Computed values

(010)-oriented monoclinic AlSc2YN4 surface [No. 8], 6.3 Å thin film by DFT-PBEsol -> E_surf 2.34 J m-2
ε-Ag3Sn [Pmmn], (100) surface, 7.2 Å film by PET-MAD-S 1.6 (machine-learned potential) -> E_surf 0.72 J m-2
RbBiO2 [C2/c], (001) surface, 5.0 Å film by DFT-PBE -> E_surf 0.22 J m-2
(001)-oriented tetragonal vanadium difluoride surface [No. 136], 8.1 Å thin film by DFT-PBEsol -> E_surf 1.09 J m-2